Simulation summary

InGaNAs in #156, (11-20) surface, t_film = 3.7 Å | DFT (PBEsol) | ionisation energy: 5.4 eV
wurtzite MgTe in P63mc, (10-10) surface, 12.0 Å film | WC | ionisation energy: 5.8 eV
thortveitite-type Mg2As2O7, (110) surface, t_film = 15.5 Å | HSE06@PBE (remark: doubtful: the cells may differ in a second way, such as a distortion that only some of them made, so their differences needn't come from the stated change) | ionisation energy: 9.0 eV
CdGeAs2, (110)-oriented film, roughly 8 angstroms thick, using the ordered phase's crystallographic axes, outermost arsenic atoms replaced by bismuth | DFT (r2SCAN) | ionisation energy: 4.6 eV
GeC, sheet | DFT (PBE) | ionisation energy: 4.5 eV
InSb-I, (110) surface, t_film = 4.6 Å | DFT (r2SCAN) | ionisation energy: 5.0 eV; vs experiment: ionisation energy 4.77 eV (single crystal, (110) face, photoelectric threshold)
ZrSnSSe3 in #8, freestanding sheet, 2-layer | DFT (LDA) (remark: doubtful) | ionisation energy: 6.1 eV
lead mercury sulfide PbHgS2 in #160, (11-20) surface, t_film = 6.1 Å | LAK | ionisation energy: 5.6 eV
ZnSnSb2 in I-42d, (110) surface, 4.4 Å film | r2SCAN+rVV10 | ionisation energy: 5.0 eV
antifluorite Li2S in #225, (110) surface, t_film = 10.1 Å | RPBE | ionisation energy: 5.2 eV
In2SeS in #164, freestanding sheet, 2-layer | DFT (LDA) | ionisation energy: 5.9 eV
α-LiAlO2 in #166, (11-20) surface, t_film = 4.2 Å | DFT (PBE) | ionisation energy: 5.2 eV
Al2PAs in R3m, (11-20) surface, 13.8 Å film | PBEsol+D3(BJ) | ionisation energy: 5.4 eV
cadmium zinc sulfide CdZnS2 in #160, (11-20) surface, t_film = 3.9 Å | DFT (LDA) | ionisation energy: 6.3 eV
tungsten molybdenum selenide WMoSe4 in #12, freestanding sheet, layer number N = 1 | PBE+D3(BJ) | ionisation energy: 5.2 eV
orthorhombic tridymite (SiO2) in C2221, (110) surface, 4.4 Å film | WC | ionisation energy: 8.1 eV; vs experiment: SiO2 (amorphous): ionisation energy 9.4 eV
SnPtS2Se2 in #6, freestanding sheet, 3-layer | rev-vdW-DF2 (remark: doubtful) | ionisation energy: 6.2 eV
zincblende InP in #216, (110) surface, t_film = 8.4 Å | DFT (PBEsol) | ionisation energy: 5.4 eV; vs experiment: ionisation energy 5.69 eV (zincblende, (110) face, 300 K, photoemission)
Al2AsSb in #160, (11-20) surface, t_film = 4.2 Å | HSE06@PBE | ionisation energy: 5.7 eV
SnGeBi4Te8 in #12, freestanding sheet, layer number N = 1 | rev-vdW-DF2 | ionisation energy: 5.1 eV
wurtzite AlP in P63mc, (10-10) surface, 16.7 Å film | LAK | ionisation energy: 6.1 eV
lead tin titanium oxide Pb2SnTiO6 in #87, (100) surface, t_film = 8.5 Å | DFT (PBEsol) | ionisation energy: 5.8 eV
magnesium cadmium zinc telluride MgCdZnTe3 in #186, (10-10) surface, t_film = 11.6 Å | DFT (PBEsol) | ionisation energy: 5.3 eV
Mg5Se2Te3 in C2/m, (100) surface, 9.2 Å film | PBE0@PBE | ionisation energy: 6.1 eV
Sn2S3Te in #44, (110) surface, t_film = 5.4 Å | DFT (PBE) | ionisation energy: 4.9 eV
4H-ZnS in P63mc, (11-20) surface, 3.8 Å film | DFT (PBEsol) | ionisation energy: 6.2 eV; vs experiment: ZnS (phase not stated): ionisation energy 7.6 eV
MoSBr in #216, (001) surface, t_film = 10.1 Å | DFT (PBE) | ionisation energy: 4.9 eV
HfZrN2Cl2 in R3m, sheet, 1 layer | r2SCAN+rVV10 | ionisation energy: 6.9 eV
Cd3Zn3TeS2Se3 in #157, (10-10) surface, t_film = 18.9 Å | DFT (r2SCAN) | ionisation energy: 5.8 eV
aluminum arsenide AlAs, (110)-oriented film, t ≈ 14 Å, outermost As atoms replaced with P | PBEsol+D3(BJ) | ionisation energy: 5.4 eV
rock-salt MgSe in Fm-3m, (110) surface, 9.7 Å film | LAK | ionisation energy: 5.1 eV
4H-SiC, (10-10) surface, 10.7-Å-thick slab passivated with hydrogen | hybrid DFT (HSE06) | ionisation energy: 5.6 eV